DFT results

SevenNet-l3i5 (machine-learned potential) predicts that ScTiPt<sub>2</sub> (space group Pmma) has a lowest zone-center optical phonon frequency (negative if imaginary) of 57.18 cm-1.

DFT (r2SCAN) predicts that W<sub>5</sub>Mo<sub>4</sub> (space group I4/mmm) (biaxially strained by -1% in the (100) plane) has a lowest zone-center optical phonon frequency (negative if imaginary) of 122.6 cm-1.

DFT (r2SCAN) predicts that IrAu<sub>3</sub> (space group Pm-3m) (remark: doubtful) has an electrical resistivity at 300 K of 17.2 μΩ-cm.

MACE-MPA-0 (machine-learned potential) gives ScGa<sub>2</sub>AlN<sub>4</sub> (space group Amm2) (+1.5% uniaxial deformation along [100], cell otherwise fixed) an energy difference ΔE with respect to the unstrained lattice of 2.458 meV/atom and a longitudinal stress in uniaxial tension (+) or compression (−) of 4.257 GPa.

HISS gives Ga<sub>3</sub>Al<sub>2</sub>As<sub>4</sub>Sb (space group Cm) a computed electronic band gap of 1.94 eV.

hybrid DFT (HSE06) gives MgRuGa (space group I4mm) an elastic Debye temperature θ<sub>D</sub> of 405.7 K.

hybrid DFT (HSE06) gives LiMgCuSn (space group F-43m) an electronic DOS in a window of about ±0.2 eV centered on the Fermi energy of 0.146 states/eV per atom, a Hill shear modulus of 32.22 GPa, an E<sub>VRH</sub> of 81.88 GPa, a single-crystal elastic constant C11 of 77.30 GPa, a single-crystal elastic constant C12 of 50.60 GPa and a single-crystal elastic constant C44 of 57.28 GPa.

hybrid DFT (HSE06) gives Pd<sub>3</sub>In (space group Pm-3m) (biaxially strained by +1.5% in the (111) plane) a lowest zone-center optical phonon frequency (negative if imaginary) of 109.1 cm-1.

DFT (r2SCAN) gives ZnTe (space group P6422) (-1.2% biaxial strain in the (11-20) plane) an energy difference ΔE with respect to the unstrained lattice of 2.538 meV/atom and a ⟨σ<sub>∥</sub>⟩ (tension positive) of -1.318 GPa.

DFT (LDA) predicts that C<sub>2</sub>BiSbO<sub>6</sub> (space group R3m) has a Γ-point frequency of the computational cell's topmost phonon branch of 1512 cm-1.

DFT (r2SCAN) predicts that ZB GaAs (applied [001]–[110] shear of +6.75%) has an energy difference ΔE with respect to the unstrained lattice of 19.50 meV/atom and a shear stress σ<sub>s</sub> of 4.061 GPa.

hybrid DFT (HSE06) gives Cu3Al3SeS5 (space group P31m) a cell volume per atom of 19.4 Å³/atom.

DFT (r2SCAN) gives Ti<sub>4</sub>RhPd (space group P4/mmm) a c-axis resistivity–mean free path product of 23.96 10⁻¹⁶ Ω m².

DFT (r2SCAN) gives Y2Mn2Ga (space group Cmmm) a heat of formation of 0.04 eV/atom.

DFT (PBEsol) gives HfZrCuZn (space group P4mm) an orientation-averaged ρλ product of 11.85 10⁻¹⁶ Ω m², an ab-plane ρ × λ of 10.97 10⁻¹⁶ Ω m², a c-axis resistivity–mean free path product of 14.11 10⁻¹⁶ Ω m², a Poisson's ratio (Hill) of 0.375, a longitudinal acoustic velocity (polycrystalline average) of 4.216 km s⁻¹ and a transverse sound velocity v<sub>t</sub> of the polycrystalline aggregate of 1.884 km s⁻¹.

optB88-vdW+U gives VTe<sub>2</sub> (space group P-6m2) a computed electronic band gap of 0.00 eV.